At the r2SCAN+D4 level, a (001) slab of intermetallic AuAl (P4/nmm, #129) (15.8 Å film) shows a work function of 4.23 eV.
At the mBJ level, a S-on-O substitution in tetragonal scheelite bismuth vanadate (6.25% S) shows a calculated widest gap near the Fermi level of 2.270 eV and a calculated gap between filled and empty levels of 2.270 eV.
According to DFT-PBEsol, a (110) slab of intermetallic MgPt$_2$Al (P4/mmm, #123) (6.1 Å film) has a surface energy of 1.67 J/m².
At the DFT-r2SCAN level, the (001) surface of SrPo (Fm-3m) (6.8 Å film) shows an electron affinity of 2.35 eV.
At the DFT-HSE06 level, Sr$_2$Zr$_3$O$_8$ (strontium zirconium oxide) (C2/m, #12) shows a calculated band gap of 5.56 eV.
At the DFT-r2SCAN level, Pb substituting for Ta in Ta4N5 (I4/m) (1 in 16) shows a density of states within about 0.4 eV of the Fermi level of 0.194 states/eV per atom.
According to r2SCAN+SOC, a neutral N vacancy (next to 5 Sc and 1 Y) in YSc7N8 (Fm-3m) (32-atom cell, from the pure elements) (remark: doubtful) has a formation energy of 3.82 eV.
At the PET-OMat-S (machine-learned potential) level, SrPdGa4 (Cmcm) shows an elastic Debye temperature of 244.9 K.
According to DFT-PBEsol, a Sb-on-As substitution (5-fold site) in ordered Hf$_{0.5}$Zr$_{0.5}$GeAs (P4mm, #99) (1 in 8) has a substitution energy of 0.67 eV.
At the DFT-r2SCAN level, a (010) slab of Tl$_4$InI$_5$ (thallium indium iodide) (Immm, #71) (6.9 Å film) shows an electron affinity of 2.35 eV.
According to HISS, intermetallic NaNi$_2$In$_2$ (P$\bar{1}$, #2) has a volume of 19.7 Å³ per atom.
At the WC level, an O-on-C substitution in ZrTaAlC (zirconium tantalum aluminum carbide) (P6$_3$mc, #186) (25% O) shows a density of states within about 0.4 eV of the Fermi level of 0.329 states/eV per atom.